DFT results

Formula  Symmetry  Case  Method  Remark  Result
HfTiSi4  Pm, No. 6  -  r2SCAN  -  volume per atom 15.2 Å3/atom
SrNi2As2(100) slab  I4/mmm, No. 139  6.2-Å-thick slab  PBE  -  average DOS within approximately ±0.2 eV of the Fermi level 0.791 states/eV per atom
Al2InGa3Sb6(10-10) slab  P31m, No. 157  19.7-Å-thick slab  PW91  -  VBM depth below vacuum 4.61 eV
Ge2SSe  Pmc2_1, No. 26  free-standing 2D crystal, 4L  rev-vdW-DF2  -  electron effective mass 1.77 m_e
PbCdTe2(11-20) slab  R-3m, No. 166  6.6-Å-thick slab  PBEsol  -  specific surface energy 0.45 J m⁻²
PbSO3 (lead(II) sulfite)  P2_1/m, No. 11  (010)-oriented surface, 8.0-Å-thick slab  PBE  doubtful: it includes the strain energy of another functional's geometry  specific surface energy 0.38 J m⁻²
NiAs-type SnCu  P6_3/mmc, No. 194  -  PBEsol  -  average DOS within approximately ±0.2 eV of the Fermi level 0.314 states/eV per atom; average band velocity magnitude at E_F 11.32 10⁵ m/s
CdSc2O4  Fd-3m  neutral Sc vacancy, 28-atom cell  LDA  doubtful  total magnetic moment per cell 0.000 Bohr magnetons; largest single-site spin moment (m_max) 0.000 Bohr magnetons
InAlP2  P3m1, No. 156  neutral vacancy on the In sublattice (V_{In}) (site 1 of 2), supercell size: 32 atoms, reference: pure elements  r2SCAN  doubtful  ΔE_f 4.18 eV
CaZn2Sb2(10-11) slab  P-3m1, No. 164  10.4-Å-thick slab  r2SCAN  doubtful: it includes the strain energy of another functional's geometry  specific surface energy 0.35 J m⁻²
Ge3Si3C2  P3m1  Sn substituting for Ge (next to 1 Ge and 3 Si), 1 in 12  vdW-DF-cx  doubtful: it includes the strain energy of another functional's geometry  ΔE_sub 1.12 eV
HfSSe  P2_1/m, No. 11  -  rev-vdW-DF2  -  calculated electronic band gap 0.58 eV
ZrNCl (zirconium nitride chloride)  -  S dopant on a Cl site (S_{Cl}) in a sheet, 1 of 8 replaced  PBE  doubtful  work function Φ 6.94 eV
ZnGeSb2  P-4m2  sheet, 1 layer  rev-vdW-DF2  -  formation energy per atom 0.30 eV/atom
Fe2O3 (iron sesquioxide)  R-3c, No. 167  (0001)-oriented surface, 4.4-Å-thick slab  HSE06  -  net magnetic moment μ 1.20 μ_B/atom
MnFeB2(010) slab  Pmc2_1, No. 26  12.1-Å-thick slab  PBE  -  work function Φ 4.61 eV